Computed values

Within DFT-HSE06, S substituting for Sb (next to 4 Ga) in Ga3Al2P3Sb2 (space group R3m) (1 in 8) is found to have a density of states within about 0.4 eV of the Fermi level of 0.143 states/eV per atom.
WHfTe4 (space group Cm) was studied in rVV10, where its density of states within about 0.4 eV of the Fermi level equals 0.686 states/eV per atom, its shear modulus (Hill average) equals 20.25 GPa, its Young's modulus (Hill average) equals 52.05 GPa and its Poisson's ratio (Hill average) equals 0.285.
A neutral Ga antisite on the Li site in Heusler Ga$_{2}$IrLi (32-atom cell) was studied in DFT-PBEsol, where its density of states within about 0.4 eV of the Fermi level equals 0.406 states/eV per atom.
Within DFT (LDA), a Pd-on-Pt substitution in Zn$_{4}$Pt$_{2}$Ba (space group P4$_{2}$/mnm) (1 in 8) is found to have a density of states within about 0.4 eV of the Fermi level of 0.298 states/eV per atom.
Within DFT-PBEsol, a Pt-on-Au substitution (next to 6 Bi and 2 Cu) in Bi$_{3}$Sn$_{3}$Cu$_{4}$Au$_{2}$ (space group P3m1) (1 in 6) is found to have a density of states within about 0.4 eV of the Fermi level of 0.411 states/eV per atom.
Within DFT-PBEsol, NbEuBa$_{2}$O$_{6}$ (space group I4/m) is found to have a density of states within about 0.4 eV of the Fermi level of 0.661 states/eV per atom, a spin polarisation near the Fermi level of 100 % and a largest spin moment on one atom of 6.005 μB.
A neutral Si monovacancy (site 1 of 2) in SrSi$_{2}$ (strontium disilicide) (space group R$\bar{3}$m) (24-atom cell) was studied in DFT-r2SCAN, where its density of states within about 0.4 eV of the Fermi level equals 0.235 states/eV per atom.
Within DFT-HSE06, an In-on-Nb substitution in NbSr$_{2}$O$_{4}$ (space group I4/mmm) (1 in 5) is found to have a density of states within about 0.4 eV of the Fermi level of 0.241 states/eV per atom.
Within DFT-PBEsol, LuFe4Cu3O12 (space group Im-3) is found to have a density of states within about 0.4 eV of the Fermi level of 0.636 states/eV per atom and a largest spin moment on one atom of 1.301 μB.
Within HSE12s, Cu$_{9}$Co$_{4}$Ru (space group P$\bar{6}$m2) is found to have a density of states within about 0.4 eV of the Fermi level of 0.366 states/eV per atom, a spin polarisation near the Fermi level of -34.69 % and a largest spin moment on one atom of 2.330 μB.
Ti$_{5}$Te$_{8}$ (space group C2/m) was studied in optB86b-vdW, where its density of states within about 0.4 eV of the Fermi level equals 0.842 states/eV per atom.
Within r²SCAN+D3(BJ), a neutral interstitial F atom in MoWZr$_{2}$S$_{8}$ (space group Pmm2) (24-atom cell) (remark: doubtful: the cell, or its vacuum, may be too small for this result) is found to have a density of states within about 0.4 eV of the Fermi level of 0.490 states/eV per atom.
Sr2Ni2SbAsN (space group P1) was studied in WC, where its density of states within about 0.4 eV of the Fermi level equals 0.609 states/eV per atom.
Within HISS, a neutral Cu vacancy in YCu4Ga8 (space group C2/m) (26-atom cell) is found to have a density of states within about 0.4 eV of the Fermi level of 0.236 states/eV per atom.
A P-on-C substitution (site 1 of 4) in ZrHf$_{5}$C$_{4}$N$_{2}$ (space group P3m1) (1 in 16) was studied in TM, where its density of states within about 0.4 eV of the Fermi level equals 0.188 states/eV per atom.
Within DFT-r2SCAN, a Bi-on-Te substitution in UAsTe (space group P4/nmm) (1 in 8) is found to have a density of states within about 0.4 eV of the Fermi level of 0.904 states/eV per atom, a spin polarisation near the Fermi level of 74.78 %, a net spin moment of the cell of 18.76 μB and a largest spin moment on one atom of 2.413 μB.